compound; symmetry; system; theory; computed band gap [eV]
AlGaNAs; Pmm2; Pmm2 ordered phase, 44% dissimilar pairs; GGA-PBEsol; 0.00
C7H8Se; P2_1; -; DD-PBE0; 5.62